Simulation summary

We ran r²SCAN on IrRu2 in Cmcm and found that its reflection dip wavelength λ_dip is 670 nm and its reflectivity at the dip wavelength is 64 %.
We ran r²SCAN on Al4Ga3AuLa2 in P-4m2 and found that its reflection dip wavelength λ_dip is 460 nm and its reflectivity at the dip wavelength is 57 %.
When CaMg5Rh2 in Immm is calculated with r²SCAN, the reflection dip wavelength λ_dip is 460 nm and the reflectivity at the dip wavelength is 53 %.
We ran r²SCAN on CoLa2 in R-3m and found that its reflection dip wavelength λ_dip is 700 nm and its reflectivity at the dip wavelength is 54 %.
We ran r²SCAN on Co5Fe in Cmmm and found that its reflection dip wavelength λ_dip is 620 nm and its reflectivity at the dip wavelength is 47 %.
When Au3AgBa2Sb4 in P-4m2 is calculated with r2SCAN+rVV10, the reflection dip wavelength λ_dip is 740 nm and the reflectivity at the dip wavelength is 41 %.
We ran r²SCAN on Al2CuSe4 in P-42m and found that its reflection dip wavelength λ_dip is 720 nm and its reflectivity at the dip wavelength is 9 %.
When BiO2 in P42/mnm is calculated with r²SCAN, the reflection dip wavelength λ_dip is 700 nm and the reflectivity at the dip wavelength is 5 %.